{"formula": "bare monoclinic ZrO2(-111)", "case": "surface Zr atom (bonded to 6 O, and to F of the adsorbate; 0.8 Å below the adsorbate-free surface's top heavy atom; one of 2 alike) beside reacted hexafluorobutadiene (split into C4F4 (on O and Zr) and 2 × F (on Zr)), coverage 0.75 per nm²", "xc": "PBEsol ΔSCF on r2SCAN+rVV10 geometries", "remark": "its lab check passed, but had no case like this; its calibration, in a metal, may not carry over; other products may be lower; less sure for a transition metal in a compound", "Zr 3d5/2 binding energy (referenced to the vacuum level of the adsorbate-free surface, calibrated to one measured line) [eV]": 186.64}
{"formula": "2×1-reconstructed Si(100) slab with both atoms of every dimer singly Cl-terminated", "case": "Zr atom (in C8H24N4Zr; bonded to 4 N, and to Cl of the surface) of reacted Zr(NMe2)4 (split into C6H18ClN3Zr (with Cl from the slab, with no bond to the surface) and C2H6N (on Si)), adsorbed at a surface density of 0.85 × 10¹⁴ per cm²", "xc": "PBEsol ΔSCF on r2SCAN+rVV10 geometries", "remark": "its lab check passed, but had no case like this; its calibration, in a metal, may not carry over; other products may be lower; less sure for a transition metal in a compound", "Zr 3d5/2 binding energy (referenced to the vacuum level of the adsorbate-free surface, calibrated to one measured line) [eV]": 185.42}
{"formula": "(101)-oriented α-cristobalite SiO2 with a single-silanol surface concentration of 4.9 × 10¹⁴ cm⁻²", "case": "Zr atom (in C7H12NOZr; bonded to O, N and 5 C, and to O of the surface) of the adsorbed product of the step O-Zr(C5H5)(NMe2)2* + H2O → O-Zr(C5H5)(NMe2)(OH)* + HNMe2 (earlier: ZrCp(NMe2)3 binds at O-H and loses NMe2 as HNMe2), adsorbed at a surface density of 0.61 × 10¹⁴ per cm²", "xc": "PBEsol ΔSCF on r2SCAN+rVV10 geometries", "remark": "its lab check passed, but had no case like this; its calibration, in a metal, may not carry over; the product may have lower forms; less sure for a transition metal in a compound", "Zr 3d5/2 binding energy (referenced to the vacuum level of the adsorbate-free surface, calibrated to one measured line) [eV]": 186.57}
{"formula": "bare AlN(10-10)", "case": "Zr atom (bonded to 4 Cl, and to 2 N of the surface) of intact adsorbed ZrCl4, coverage 1.08 per nm²", "xc": "PBEsol ΔSCF on r2SCAN+rVV10 geometries", "remark": "its lab check passed, but had no case like this; its calibration, in a metal, may not carry over; less sure, as electrons probably drifted into a level that the hole pulls down; less sure for a transition metal in a compound", "Zr 3d5/2 binding energy (referenced to the vacuum level of the adsorbate-free surface, calibrated to one measured line) [eV]": 186.85}